Within hybrid DFT (HSE06), the beryllium-beryllium pair (BeC–BeC) in cubic diamond (carbon) (charge 0, spin 1, about C3v symmetry, nucleus: C with 4 C at 1.51 to 1.55 Å, 1.51 Å from the atom with the most spin, mean of 3 alike) is found to have an A_iso(¹³C) of -5.73 MHz, a dipolar ¹³C hyperfine coupling constant T (A∥ = a_iso + 2T) of 0.73 MHz, a spin density integrated over the atom's Voronoi cell of 0.000 electrons, a local s-channel spin population (PAW-sphere projection) of -0.002 electrons and a local p-channel spin population (PAW-sphere projection) of -0.003 electrons.
Within DD-PBE0 on HSE06 geometries, B on C's site next to S on C's site in 4H-SiC (P63mc) (4H polytype, charge 0, spin 1/2, on the hexagonal site of C and the quasi-cubic site of C, about C1 symmetry, nucleus: C with 4 Si at 1.84 to 1.90 Å, 1.84 Å from the atom with the most spin) (remark: probably depends on the cell's size; rough, as it's sensitive to the k-mesh) is found to have an A_iso(¹³C) of 29.0 MHz and a dipolar ¹³C hyperfine coupling constant T (A∥ = a_iso + 2T) of 1.37 MHz.